| compound | space group | method | result |
|---|---|---|---|
| potassium manganese fluoride (KMn2F6) | Fm-3m | r2SCAN+U | bulk modulus 90 GPa |
| copper manganese tin oxide (Cu2MnSnO4) | C2/m | r2SCAN+U | lead of parallel spins over the best other order -6 meV per magnetic atom |